Crystal & Space group & Theory & E$_{f}$ [eV/atom] \\
\hline
ThCr2Si2-type LaCo$_{2}$Si$_{2}$ & I4/mmm & DFT (r2SCAN) & -0.7 \\
tetragonal ZrGeTe & P4/nmm & rev-vdW-DF2 & -0.8 \\
tetragonal FeAg & P4/mmm & DFT (r2SCAN) & 0.4 \\
B2 MnNi & - & DFT (r2SCAN) & -0.3 \\
orthorhombic ZrSnTe$_{4}$ & Cmc2$_{1}$ & r²SCAN+rVV10 & -0.6 \\
orthorhombic Mg$_{2}$Zn$_{3}$SeS$_{4}$ & Cmc2$_{1}$ & DFT (r2SCAN) & -1.2 \\
monoclinic Hf$_{2}$Sb$_{3}$Te & P2$_{1}$/m & r²SCAN+rVV10 & -0.5 \\
orthorhombic TbVO$_{3}$ & - & DFT (r2SCAN) & -3.3 \\